First-principles data

Compound & Symmetry & Functional & Result \\
\hline
(NH$_4$)$_2$CrCl$_6$ & Fm$\bar{3}$m, #225 & r2SCAN+U+rVV10 & energy above hull 31 meV/atom; density 2.22 g/cm³ \\
Ca2Pt3O8 & C2/m & r2SCAN meta-GGA & mean Bader basin volume (Ca) 12.7 Å³; mean Bader basin volume (Pt) 13.1 Å³; mean Bader basin volume (O) 13.2 Å³ \\
V$_2$WIr$_3$ & P4/mmm, #123 & r2SCAN meta-GGA & mean Bader charge (V) 1.18 e; mean Bader charge (W) 0.92 e; mean Bader charge (Ir) -1.09 e \\
Ba$_6$As$_2$P & P2$_1$/c, #14 & r2SCAN+rVV10 & electrons per atom (filled shells, Ba 5p) 6.0; band centre from the Fermi level (filled shells, Ba 5p) -14.25 eV; electrons per atom (filled shells, As 4s) 1.8; band centre from the Fermi level (filled shells, As 4s) -9.77 eV; electrons per atom (filled shells, As 4p) 5.0; band centre from the Fermi level (filled shells, As 4p) -1.83 eV \\
LaY$_2$MgN & P4/mmm, #123 & r2SCAN meta-GGA & nearest neighbours (Y–N) 2.44 Å; nearest neighbours (La–N) 2.59 Å; nearest neighbours (La–Mg) 3.46 Å \\
YbNiIn$_2$ & Cmcm, #63 & r2SCAN meta-GGA & nearest neighbours (Ni–In) 2.66 Å; nearest neighbours (Yb–Ni) 2.89 Å \\
CaNi$_2$Pt & R$\bar{3}$m, #166 & r2SCAN meta-GGA & states at Fermi level with spin-orbit coupling 0.61 per eV per atom; cohesive energy with spin-orbit coupling 4.48 eV/atom \\
BaCrTe$_3$ & Pbcm, #57 & r2SCAN+rVV10 & quadrupole coupling size (Cr) 2.39 MHz; highest NQR line (Cr) 1.27 MHz \\